DFT-r2SCAN predicts that Au3Cu2Fe3(103) in P4/mmm, #123 has a surface energy σ of 1.44 J m-2.